{"formula": "rhombohedral Pb2CdSnS4", "sg": "No. 166", "xc": "r²SCAN+SOC", "formation energy per atom [eV/atom]": -0.56}
{"formula": "tetragonal Ba4WSnO8", "sg": "No. 123", "xc": "MACE-MPA-0 (machine-learned potential)", "elastic tensor component C44 [GPa]": 43.27, "Poisson's ratio ν_H in the Hill approximation": 0.276, "longitudinal acoustic velocity (polycrystalline average) [km s⁻¹]": 4.758, "shear sound speed (polycrystalline) [km s⁻¹]": 2.646, "θ_D from elastic constants [K]": 342.1}
{"formula": "monoclinic Fe2Co7Pt3", "sg": "No. 8", "xc": "EAM (force field)", "atomic volume [Å³/atom]": 11.9}
{"formula": "monoclinic Cu2CdSnSe4", "sg": "No. 5", "xc": "LDA (VWN)", "electronic density of states near the Fermi level (within about 0.4 eV) [states/eV per atom]": 0.473}
{"formula": "RePd5", "sg": "Cmmm", "case": "+2.4% biaxial strain in the (001) plane", "xc": "r2SCAN meta-GGA", "largest Pd–ligand distance in the first coordination shell [Å]": 2.952, "strain component in the direction normal to (001) [%]": -2.763}
{"formula": "triclinic CuGeF6", "sg": "No. 2", "xc": "HSE06 hybrid DFT", "max. atomic spin moment m_s [μB]": 0.866}
{"formula": "cubic CaAlBr6", "sg": "No. 225", "xc": "HSEsol", "electronic density of states near the Fermi level (within about 0.2 eV) [states/eV per atom]": 0.877}
{"formula": "cubic NbRuCoAl", "sg": "No. 216", "xc": "r2SCAN meta-GGA", "lattice parameter along the a axis [Å]": 6.070, "volumetric mass density [g/cm3]": 8.314, "mean nearest-neighbour distance [Å]": 2.628}
{"formula": "Ta4ZrTe10", "sg": "R3m", "xc": "r2SCAN meta-GGA", "electronic density of states near the Fermi level (within about 0.4 eV) [states/eV per atom]": 0.633}
{"formula": "Mn5Rh", "sg": "Cmmm", "xc": "MACE-MPA-0 (machine-learned potential)", "θ_D from elastic constants [K]": 442.9}
{"formula": "InAlCl6", "sg": "C2", "case": "+1.5% uniaxial strain along [100]", "xc": "PBEsol+D3(BJ)", "median of the optical transition energies [eV]": 8.979, "E(ε) − E(0) [meV/atom]": 0.477, "tension-positive uniaxial stress [GPa]": 0.670}
{"formula": "cubic Zn3CdIr4Rh4Al4", "sg": "No. 215", "case": "on the lattice of Mg3CdIr4Rh4Al4", "xc": "r2SCAN meta-GGA", "calculated band-gap energy [eV]": 0.00}